First-principles data

Q: What does phonons at Γ and the response to a field (r²SCAN+rVV10) give for RuTeSe in #198 (temperature: 300, carriers: electrons, doping: 19)?
A: The static permittivity, as AMSET was given it is 21.9 and the polar phonon's effective energy is 32 meV.